Zn2NI [No. 62]
functional: PET-OMat-S (machine-learned potential)
E_f: -0.31 eV atom⁻¹

Ga4NP2Sb [No. 156]
functional: GGA-PBEsol
E_f: -0.10 eV atom⁻¹